When the (100) surface of ZnPdPt2O6 in Cmmm is calculated with r2SCAN, the surface energy is 1.80 J/m2.
When ordered Cd₀.₅Zn₀.₅Te₀.₇₅Se₀.₂₅ in C2 is calculated with HSEsol, the calculated band gap is 1.69 eV.
When an interstitial Mg atom in ordered Cd₀.₅Zn₀.₅SnSb₂ in I-4 is calculated with a hydrogen-like model (on r2SCAN+rVV10's band mass) (remark: a hydrogen-like estimate), the defect's donor level, below the conduction-band bottom is 0.00 eV and the defect's deepest level, from the nearer band edge is 0.01 eV.
When Ag2BeSnS4 in I-42m is calculated with a search for surface states (r2SCAN) (remark: may differ on a face or cut of like energy), the calculated semilocal surface band gap is 0.85 eV.
We ran r2SCAN+rVV10 on GeNiSb in Pbca and found that its mean energy of a set of vacancies is 1.98 eV.
When rucklidgeite (Bi₂PbTe₄) is calculated with r2SCAN+rVV10, the energy of the cheapest swap of two unlike atoms is 0.30 eV.
We ran the study of doping limits (r2SCAN, against HSE06's band edges) on zircon-type AsO₄Tm and found that its n-type doping limit below the conduction-band bottom is 0.53 eV and its p-type doping limit above the valence-band top is 1.04 eV.
We ran r2SCAN+U on BiGa₈O₂₄V₇ in P-3m1 and found that its volume is 10.7 Å³/atom.
We ran r2SCAN+rVV10 on the (310) surface of Br₅Cs₃Pd in P4/mbm and found that its surface energy is 0.24 J/m2.
When AsBi₂S₂ in P-1 is calculated with rev-vdW-DF2, the volume is 28.0 Å³/atom.
We ran r2SCAN on Ta2VC3 in P-3m1 and found that its density is 11.85 g/cm³, its energy above competing phases is 48 meV/atom, its cohesive energy is 7.85 eV/atom and its states at Fermi level is 0.31 per eV per atom.
When the (100) surface of bilayer calcium ruthenate (Ca₃Ru₂O₇) in Cmc2₁ is calculated with r2SCAN, the adsorption energy of H by r2SCAN is -0.43 eV, the adsorption energy of S by r2SCAN is -0.01 eV and the adsorption energy of H less that of S by r2SCAN is -0.42 eV.
When Bi₃O₆Sc in R-3 is calculated with r2SCAN, the calculated band gap is 2.44 eV.
We ran r2SCAN on the (310) surface of ordered Ag₂Te₀.₅Se₂.₅ in I4/m and found that its work function is 5.23 eV.
We ran r2SCAN on BeEr₄In₄Ni₁₅ in R3m (no spin) and found that its volume is 13.9 Å³/atom.
We ran r2SCAN on Cu2NiSnO4 in P2/m and found that its calculated band gap is 0.93 eV.